* fluorinated anatase TiO2(101), with 5.2 terminal F and 5.2 bridging F per nm², after replacing 1.7 O per nm² by 2 F each, 1.16 nm² cell: r²SCAN+rVV10 (remark: a rebuilt layer, which a real surface needn't reach; from a provisional projection) average ICOHP of the F-Ti bonds for added F coordinated to 2 Ti -3.26 eV, mean ICOBI per F–Ti bond, added F with 2 Ti neighbours 0.40